Computed values

| Compound | Space group | System | Method | Remark | Result | observed |
|---|---|---|---|---|---|---|
| FeKO₂(102) slab | I-42d | - | r2SCAN | - | surface energy per unit area 1.1 J m-2 | - |
| CaLu2O4 | Cmcm | - | Boltzmann equation in r2SCAN | - | wave-like tunneling fraction of the lattice thermal conductivity at 300 K from the Boltzmann transport equation with r2SCAN 5.20 %; κL,max/κL,min (r2SCAN, 300 K) 1.95; r2SCAN phonon thermal conductivity κph in the direction of poorest heat conduction at 300 K 5.15 W/m-K; r2SCAN average phonon linewidth-to-frequency ratio at 300 K 2.2 %; direction-averaged lattice contribution to the thermal conductivity at 300 K from Boltzmann transport theory at the r2SCAN level 6.95 W/m-K | - |
| Au₆Sr₂Ge₃ | P-62m | - | r2SCAN | - | ΔEf -0.5 eV per atom | - |
| FeTiP | Pnma | - | r2SCAN | - | magnetic moment per atom 0.0 Bohr magnetons per atom | - |
| chalcopyrite CdSiP₂ | - | temperature: 300, bands: hse06, carriers: holes, doping: 19 | strained cells' levels (r2SCAN, without spin-orbit coupling) | - | deformation potential constant for holes 1.0 eV | - |
| Ca3SnF2 | Cmcm | - | AMSET without the carriers' screening of phonons (r2SCAN's bands fitted to HSE06's, with spin-orbit coupling) | - | electron mobility at 600 K (AMSET) 12 cm²/Vs; (S²σ)_max (n-type, T = 600 K, AMSET) 12.4 μW/(cm K²); Seebeck coefficient calculated with AMSET at 600 K and an electron concentration of 10¹⁹ cm⁻³ -431 μV K⁻¹; ZT at optimal n-type doping (T = 600 K, assumed κL) 0.52; AMSET electron mobility along the second-best axis at 600 K 5 cm²/Vs; Fröhlich scattering rate for electrons in the pristine material at 600 K 251.5 per ps | - |
| rock-salt CdS | Fm-3m | - | HSE06+D3 | - | theoretical Eg (direct) 3.10 eV; ρ 6.18 g/cm3; energy above the lowest-energy combination of other phases 42 meV/atom | CdS (P63mc): band gap 2.53 eV (298 K); CdS (greenockite, P63mc): density 4.8 g/cm³ (specific gravity of mineral) |
| two-layer pseudowollastonite (CaSiO₃) | - | - | r2SCAN0 | without LO-TO splitting | ω_max(Γ) 1207 cm-1 | - |